First-principles data

- W2MoO9 [P-3m1]: PET-MAD-S 1.6 (machine-learned potential) shear modulus (Hill average) 115.9 GPa, Young's modulus (Hill average) 294.2 GPa, elastic constant C11 361.8 GPa, elastic constant C12 105.9 GPa, elastic constant C13 169.9 GPa, elastic constant C33 297.5 GPa
- ordered Sn0.2Ge0.8 [R3m]: MACE-MPA-0 (machine-learned potential) shear modulus (Hill average) 29.44 GPa, Young's modulus (Hill average) 76.37 GPa, elastic constant C11 104.8 GPa, elastic constant C12 42.85 GPa, elastic constant C13 38.16 GPa, elastic constant C33 116.9 GPa
- RuCoAl2 [P4/mmm]: MACE-MPA-0 (machine-learned potential) shear modulus (Hill average) 124.3 GPa, Young's modulus (Hill average) 307.3 GPa, elastic constant C11 357.0 GPa, elastic constant C12 100.5 GPa, elastic constant C13 124.9 GPa, elastic constant C33 330.8 GPa
- In2GaSb3 [Cc]: SevenNet-0 (machine-learned potential) shear modulus (Hill average) 12.94 GPa, Young's modulus (Hill average) 34.73 GPa, Poisson's ratio (Hill average) 0.342, Vickers hardness (empirical estimate) 1.953 GPa, longitudinal speed of sound in a polycrystal 3.172 km/s, transverse speed of sound in a polycrystal 1.554 km/s
- ordered Sn0.1Si0.4Ge0.5 [R3m]: MACE-MPA-0 (machine-learned potential) shear modulus (Hill average) 34.11 GPa, Young's modulus (Hill average) 87.82 GPa, elastic constant C11 117.7 GPa, elastic constant C12 44.40 GPa, elastic constant C13 41.92 GPa, elastic constant C33 128.2 GPa
- Au3Mg [Pm-3m]: PET-OMat-S (machine-learned potential) shear modulus (Hill average) 19.59 GPa, Young's modulus (Hill average) 55.49 GPa, elastic constant C11 128.9 GPa, elastic constant C12 102.0 GPa, elastic constant C44 25.19 GPa, Poisson's ratio (Hill average) 0.417
- Fe2PdNi [Pmm2]: PET-OMat-S (machine-learned potential) shear modulus (Hill average) 58.82 GPa, Young's modulus (Hill average) 156.1 GPa, Poisson's ratio (Hill average) 0.327, longitudinal speed of sound in a polycrystal 5.008 km/s, transverse speed of sound in a polycrystal 2.538 km/s, elastic Debye temperature 364.1 K
- CdSnSeTe [R3m]: MACE-MPA-0 (machine-learned potential) shear modulus (Hill average) 14.28 GPa, Young's modulus (Hill average) 38.18 GPa, elastic constant C11 62.08 GPa, elastic constant C12 32.15 GPa, elastic constant C13 27.91 GPa, elastic constant C33 53.48 GPa
- ordered Sn0.2Si0.8C [I-4m2]: PET-MAD-S 1.6 (machine-learned potential) shear modulus (Hill average) 151.2 GPa, Young's modulus (Hill average) 360.0 GPa, elastic constant C11 439.0 GPa, elastic constant C12 22.60 GPa, elastic constant C13 122.3 GPa, elastic constant C33 331.9 GPa
- Co3Ni4Ge4 [P3m1]: PET-OMat-S (machine-learned potential) shear modulus (Hill average) 49.69 GPa, Young's modulus (Hill average) 135.6 GPa, elastic constant C11 268.3 GPa, elastic constant C12 172.8 GPa, elastic constant C13 91.23 GPa, elastic constant C33 261.2 GPa
- BiSb3SeTe5 [R3m]: MACE-MPA-0+D3(BJ) (machine-learned potential) shear modulus (Hill average) 17.33 GPa, Young's modulus (Hill average) 44.85 GPa, elastic constant C11 66.85 GPa, elastic constant C12 22.71 GPa, elastic constant C13 28.02 GPa, elastic constant C33 41.55 GPa
- Y3AlO6 [Cm]: MACE-MPA-0 (machine-learned potential) shear modulus (Hill average) 41.33 GPa, Young's modulus (Hill average) 105.0 GPa, Poisson's ratio (Hill average) 0.271, longitudinal speed of sound in a polycrystal 5.501 km/s, transverse speed of sound in a polycrystal 3.086 km/s, elastic Debye temperature 415.4 K